Computed values

DFT-r2SCAN predicts that tantalum replacing silicon (Ta_Si) in α-trisilicon tetranitride (P31c) (Wyckoff position 6c, coordinated by 4 N at an average distance of 1.74 Å) has a Bader charge on Ta for defect charge state q = +1 of 2.63 e, a Bader charge on Ta for defect charge state q = 0 of 2.29 e, a Bader charge on Ta for defect charge state q = -1 of 1.93 e, a Bader charge on Ta for defect charge state q = -3 of 1.64 e and a Bader charge on Ta for defect charge state q = -4 of 1.84 e.
DFT-r2SCAN predicts that a Zn atom (bonded to 3 O and 1 H; to 4 O without the defect; 2.15 Å from the defect) at an O vacancy holding two H (charge +2; as one H on metal and a hydroxyl; the missing O was bonded to 1 In, 1 Ga and 2 Zn; nearest metals Ga at 1.9 Å, Zn at 2.0 Å, Zn at 2.2 Å, In at 3.1 Å and Ga at 3.5 Å) in In-Ga-Zn oxide (amorphous, 1:3:6 metal atomic ratio) (remark: not checked against measurements; a learned potential made the glass; without the cell's charged background, about 0.2 eV higher per unit of positive charge; with the core hole its sign may differ) has a Zn 1s BE shift (initial state only) vs. mean Zn BE of the defect-free film of 0.73 eV and a defect-induced initial-state shift in the Zn 1s binding energy of the same atom of 1.10 eV.
rev-vdW-DF2//r2SCAN+rVV10 gives RuO4 adsorbed on a full inhibitor layer of N,N-dimethylaniline (bound by PhNMe2 → C8H10N* + ½ H2; 1.9 per nm²) on bare Ru(0001) (1.57 nm² cell) (remark: not checked against measurements; its electronic state is in doubt) an adsorption energy for molecular (undissociated) adsorption, negative if favorable of -2.14 eV.
LAK on r2SCAN geometries predicts that an O atom (bonded to 1 In and 3 Zn; 2.88 Å from the defect) at interstitial H (charge +1; as a hydroxyl; nearest metals Zn at 2.5 Å, Zn at 2.5 Å, Zn at 2.5 Å, Zn at 2.6 Å and Zn at 2.7 Å) in a-InZnO (In:Zn = 1:5) (remark: such values missed their lab check; a learned potential made the glass) has a ¹⁷O quadrupolar coupling constant C_Q of 5.50 MHz.
transition-state theory with Eckart tunneling on PW6B95-D3(BJ)//ωB97X-D3(BJ) gives the reaction of InF3 with SiH4 to form In(SiH3)F2 and HF in the gas phase (remark: not checked against measurements) a log10(k∞/cm³ molecule⁻¹ s⁻¹) at 100 °C of -23.6, a log10(k∞/cm³ molecule⁻¹ s⁻¹) at 200 °C of -21.2, a log10(k∞/cm³ molecule⁻¹ s⁻¹) at 300 °C of -19.6 and a log10(k∞/cm³ molecule⁻¹ s⁻¹) at 400 °C of -18.5.
RPBE//rev-vdW-DF2 gives dissociation of adsorbed cyclo[CCH2CH2CH(O)CHCH2CH2CH] into cyclo[CCH(O)CH2CH2CCHCH2CH2]* and H* on Rh(111) (remark: not checked against measurements) a reaction energy for separately adsorbed reactants and products of -0.31 eV.
transition-state theory on optB88-vdW//r2SCAN+rVV10 gives tetrakis(ethylmethylamido)hafnium adsorbed on bare a-HfO2 (1.19 nm² of surface per supercell) (remark: not checked against measurements; crowded by its periodic images; one patch of a glass that a learned potential made; the adsorbed molecule has a nearly broken bond) an activation energy for molecular desorption from the Arrhenius equation at 250 °C of 3.47 eV, a log10 of the molecular desorption rate constant in s⁻¹ at 150 °C of -19.1, a log10 of the molecular desorption rate constant in s⁻¹ at 250 °C of -11.1, a log10 of the molecular desorption rate constant in s⁻¹ at 350 °C of -5.8 and a log10 of the molecular desorption rate constant in s⁻¹ at 450 °C of -1.9.
scalar-relativistic r2SCAN gives a single gas-phase pair of neutral Br and Sn atoms (zero of energy at infinitely separated atoms, lowest electronic state obtained) (remark: not checked against measurements) an interaction energy at a separation of 0.7 Å of 870.8 eV, an interaction energy at a separation of 0.8 Å of 531.9 eV, an interaction energy at a separation of 0.9 Å of 325.6 eV, an interaction energy at a separation of 1 Å of 204.1 eV, an interaction energy at a separation of 1.1 Å of 131.6 eV and an interaction energy at a separation of 1.2 Å of 86.67 eV.